{"formula": "Ruddlesden-Popper Ba2ZrO4", "case": "stress-free, space group P42/ncm, the ideal Ruddlesden-Popper cell's axes a ≤ b, single domain at 0 K and fixed strain", "xc": "DFT (LDA)", "remark": "functionals give different space groups", "mean static permittivity": 38.5, "static permittivity along a": 47.8, "static permittivity along b": 47.8, "static permittivity along c": 19.7}
{"formula": "tetragonal (P42/nmc) phase of Hf0.5Zr0.5O2 doped with Ni on 6.25% of cation sites, with 3.12% of the O sites vacant for charge compensation", "case": "σ = 0, single SQS configuration, Hf15Zr15Ni2O62", "xc": "DFT-PBEsol", "remark": "the same calculation in r2SCAN+rVV10 missed its lab check; the tetragonal cell is distorted, and is tetragonal only on average", "mean static permittivity (at fixed strain)": 34.8, "lowest principal static permittivity (at fixed strain)": 20.9, "middle principal static permittivity (at fixed strain)": 37.2, "highest principal static permittivity (at fixed strain)": 46.4}
{"formula": "tetragonal (P42/nmc) HfO2 with Al on 12.5% of the cation sites and compensating vacancies on 3.12% of the O sites", "case": "clamped to the polar phase's (001) plane at 0% biaxial strain, in its own lowest orientation, one quasi-random Hf28Al4O62 cell", "xc": "r2SCAN+rVV10", "remark": "this method missed its lab check; the tetragonal cell is distorted, and is tetragonal only on average; functionals disagree widely", "mean static permittivity (at fixed strain)": 24.6, "static permittivity normal to the film (at fixed strain, with its fourfold axis in the film's plane)": 25.3, "lowest principal static permittivity (at fixed strain)": 18.1, "middle principal static permittivity (at fixed strain)": 24.5, "highest principal static permittivity (at fixed strain)": 31.3}
{"formula": "polar orthorhombic (Pca21) Hf0.5Zr0.5O2 with La on 6.25% of the cation sites and compensating vacancies on 1.56% of the O sites", "case": "(111) film at +2% biaxial strain, one quasi-random Hf15Zr15La2O63 cell", "xc": "DFT-r2SCAN", "remark": "not checked against measurements", "mean static permittivity (at fixed strain)": 29.0, "static permittivity normal to the film (at fixed strain)": 27.0, "mean optical permittivity": 4.82, "static permittivity along the long axis a (at fixed strain)": 23.0, "static permittivity along b (at fixed strain)": 29.7, "static permittivity along the polar axis c (at fixed strain)": 34.2}
{"formula": "lanthanum-doped tetragonal ZrO2 (P42/nmc), 6.25% of cation sites, with O vacancies on 1.56% (compensating) plus 1.56% (uncompensated) of O sites", "case": "σ = 0, single SQS configuration, Zr30La2O62", "xc": "DFT (LDA)", "remark": "the same calculation in r2SCAN+rVV10 missed its lab check", "mean static permittivity (at fixed strain)": 41.6, "lowest principal static permittivity (at fixed strain)": 22.9, "middle principal static permittivity (at fixed strain)": 46.8, "highest principal static permittivity (at fixed strain)": 55.2}
{"formula": "SrTiO3 perovskite", "case": "(110) film at +1% biaxial strain, space group Cc, pseudocubic axes a ≤ b, single domain at 0 K and fixed strain", "xc": "r2SCAN+rVV10 with PBEsol's Born charges and ε∞", "remark": "this method missed its lab check; a very soft mode makes the permittivity uncertain normal to the film; the cell is polar, so this may be a frozen ferroelectric's response; its symmetry isn't settled; omits the quantum motion that keeps real SrTiO3 non-polar", "mean static permittivity": 660, "static permittivity normal to the film": 530, "static permittivity along a": 930, "static permittivity along b": 930, "static permittivity along c": 102}
{"formula": "Al,Si-codoped polar orthorhombic (Pca2_1) HfO2 with Al on 6.25% and Si on 3.12% of the cation sites and compensating vacancies on 1.56% of the O sites", "case": "σ = 0, single SQS configuration, Hf29Al2SiO63", "xc": "DFT (LDA)", "mean static permittivity (at fixed strain)": 26.1, "static permittivity along the long axis a (at fixed strain)": 19.0, "static permittivity along b (at fixed strain)": 25.3, "static permittivity along the polar axis c (at fixed strain)": 33.9}
{"formula": "rutile TiO2", "case": "(100) film clamped to the lattice of WO2, space group C2, the ideal rutile cell's axes, single domain at 0 K and fixed strain", "xc": "DFT-PBEsol", "remark": "the same calculation in r2SCAN+rVV10 missed its lab check; undoped rutile TiO2 comes out much too soft", "mean static permittivity": 96.7, "static permittivity normal to the film": 61.6, "static permittivity along a": 61.6, "static permittivity along b": 87.5, "static permittivity along c": 141}
{"formula": "N-substituted t-phase ZrO2 (space group P42/nmc), 3.12% of anion sites N, 1.56% of O sites vacant for charge compensation", "case": "in-plane lattice fixed to that of the (001)-oriented polar phase under +2% biaxial strain, own lowest-energy orientation, Zr32O61N2 supercell", "xc": "DFT (LDA)", "remark": "the same calculation in r2SCAN+rVV10 missed its lab check; the tetragonal cell is distorted, and is tetragonal only on average", "mean static permittivity (at fixed strain)": 18.7, "static permittivity normal to the film (at fixed strain, with its fourfold axis in the film's plane)": 20.2, "lowest principal static permittivity (at fixed strain)": 15.4, "middle principal static permittivity (at fixed strain)": 20.0, "highest principal static permittivity (at fixed strain)": 20.7}
{"formula": "monoclinic P21/c ZrO2 with 6.25% cation-site Gd doping and 1.56% of O sites vacant for charge compensation", "case": "ε_xx = ε_yy = +3% referred to the polar phase's (001) plane, this phase's own lowest-energy orientation, one SQS realization, Zr30Gd2O63", "xc": "DFT (LDA)", "remark": "not checked against measurements", "mean static permittivity (at fixed strain)": 19.5, "static permittivity normal to the film (at fixed strain, with its long axis in the film's plane and its twofold axis in the film's plane)": 21.3, "mean optical permittivity": 5.18, "lowest principal static permittivity (at fixed strain)": 16.9, "middle principal static permittivity (at fixed strain)": 20.2, "highest principal static permittivity (at fixed strain)": 21.4}
{"formula": "cation-anion co-doped m-Hf0.5Zr0.5O2 (P21/c), Y on 3.12% of cation sites, H on 1.56% of anion sites", "case": "σ = 0, single SQS configuration, Zr16Hf15YO63H", "xc": "DFT (LDA)", "mean static permittivity (at fixed strain)": 18.2, "lowest principal static permittivity (at fixed strain)": 15.0, "middle principal static permittivity (at fixed strain)": 19.0, "highest principal static permittivity (at fixed strain)": 20.7}
{"formula": "Pca2₁ HfO2 with 12.5% Al on cation sites, compensated by vacancies on 3.12% of O sites", "case": "σ = 0, single SQS configuration, Hf28Al4O62", "xc": "r2SCAN+rVV10", "remark": "a more distorted form of the stress-free polar phase is lower", "mean static permittivity (at fixed strain)": 23.3, "static permittivity along the long axis a (at fixed strain)": 18.6, "static permittivity along b (at fixed strain)": 23.9, "static permittivity along the polar axis c (at fixed strain)": 27.4}